Simulation summary

| Compound | Symmetry | Theory | Result |
|---|---|---|---|
| Co3N | P-6m2 | DFT-PBEsol | volume 9.2 Å³/atom |
| ScRhCuZn | F-43m | PET-OMAD-S (machine-learned potential) | bulk modulus 133 GPa |